DFT results

## WNbMo2 (space group P2/m)
SevenNet-l3i5 (machine-learned potential) results
shear modulus (Hill average): 54.86 GPa
Young's modulus (Hill average): 153.2 GPa
Poisson's ratio (Hill average): 0.396
longitudinal speed of sound in a polycrystal: 5.198 km/s
transverse speed of sound in a polycrystal: 2.157 km/s
elastic Debye temperature: 285.4 K

## TaNb$_{5}$C$_{6}$ (tantalum niobium carbide) (space group P$\bar{6}$)
MACE-MPA-0 (machine-learned potential) results
shear modulus (Hill average): 80.11 GPa
Young's modulus (Hill average): 218.3 GPa
elastic constant C11: 343.0 GPa
elastic constant C12: 216.4 GPa
elastic constant C13: 195.6 GPa
elastic constant C33: 503.1 GPa

## Ti$_{2}$N$_{2}$O (space group Cmc2$_{1}$)
PBE results
shear modulus (Hill average): 29.43 GPa
Young's modulus (Hill average): 80.48 GPa
Poisson's ratio (Hill average): 0.367
longitudinal speed of sound in a polycrystal: 7.109 km/s
transverse speed of sound in a polycrystal: 3.253 km/s

## MgBe$_{3}$S$_{2}$Te$_{2}$ (space group R3m)
MACE-MPA-0 (machine-learned potential) results
shear modulus (Hill average): 27.56 GPa
Young's modulus (Hill average): 71.39 GPa
elastic constant C11: 90.53 GPa
elastic constant C12: 43.28 GPa
elastic constant C13: 31.91 GPa
elastic constant C33: 130.7 GPa

## Zn$_{3}$Cd$_{3}$STe$_{5}$ (space group Cm)
PET-OMAD-S (machine-learned potential) results
shear modulus (Hill average): 17.84 GPa
Young's modulus (Hill average): 47.44 GPa

## Sr$_{2}$ScTaO$_{6}$ (strontium scandium tantalum oxide) (space group C2/m)
PBE results
shear modulus (Hill average): 76.90 GPa
Young's modulus (Hill average): 197.0 GPa
Poisson's ratio (Hill average): 0.281
longitudinal speed of sound in a polycrystal: 6.415 km/s
transverse speed of sound in a polycrystal: 3.540 km/s

## CuSn4 (space group Ccce)
PET-MAD-S 1.6 (machine-learned potential) results
remark: doubtful: it relaxed to a cell whose proportions differ from the given one's by over 8%
shear modulus (Hill average): 17.76 GPa
Young's modulus (Hill average): 48.31 GPa
Poisson's ratio (Hill average): 0.360
longitudinal speed of sound in a polycrystal: 3.366 km/s
transverse speed of sound in a polycrystal: 1.573 km/s
elastic Debye temperature: 180.6 K

## GaAl$_{2}$N$_{3}$ (gallium aluminum nitride) (space group I$\bar{4}$m2)
PBEsol results
shear modulus (Hill average): 114.3 GPa
Young's modulus (Hill average): 287.5 GPa
elastic constant C11: 390.5 GPa
elastic constant C12: 49.37 GPa
elastic constant C13: 155.5 GPa